Compound & Symmetry & Case & Theory & Remark & E_f [eV] \\
\hline
CaF2-type nickel disilicide & - & neutral interstitial N atom, 24-atom cell, Si-rich & PW91 & doubtful: it includes the strain energy of another functional's geometry & 2.01 \\
TaC (tantalum(IV) carbide) & P6_3mc & neutral interstitial C, 36-atom cell, Ta-rich & GGA-PBE & doubtful: it includes the strain energy of another functional's geometry & 2.01 \\
Ga3PAs2 & P3m1 & neutral P vacancy (site 1 of 2), 36-atom cell, from the pure elements & PET-OMat-S (machine-learned potential) & - & 3.12 \\
PbSn3Se4 & Pm-3m & neutral Pb-on-Se antisite defect (next to 6 Sn), 32-atom cell, from the pure elements & GGA-PBE & doubtful: it includes the strain energy of another functional's geometry & 2.17 \\
Al4P3As & Amm2 & neutral P vacancy (site 1 of 2), 32-atom cell, from the pure elements & SevenNet-l3i5 (machine-learned potential) & - & 3.90 \\
InSc2YN4 & I-4m2 & neutral In monovacancy, 32-atom cell, from the pure elements & PET-OMat-S+D3(BJ) (machine-learned potential) & - & 4.52 \\
Ge5Si3 & P3m1 & neutral Ge monovacancy (site 1 of 5), 32-atom cell, Si-rich & GGA-PBEsol & - & 2.50 \\
InSc3N4 & R-3m & neutral In monovacancy, 32-atom cell, from the pure elements & MACE-MPA-0+D3(BJ) (machine-learned potential) & - & 2.88 \\
Al6Cu3Pt & P3m1 & neutral Cu monovacancy (site 2 of 3), 30-atom cell, from the pure elements & LAK & doubtful: it includes the strain energy of another functional's geometry & 0.43 \\
Hf2Rb2O5 & P4/mmm & neutral Rb monovacancy (8-fold site), 36-atom cell, from the pure elements & SevenNet-0+D3(BJ) (machine-learned potential) & - & 3.96 \\
zinc-blende AlAs & F-43m & neutral As-on-Al antisite, 32-atom cell, As-rich & PBE+D3(BJ) & - & 1.43 \\
Ge9Sn & R3m & neutral Ge vacancy (site 6 of 9), 30-atom cell, Sn-rich & GGA-PBE & doubtful: it includes the strain energy of another functional's geometry & 1.93 \\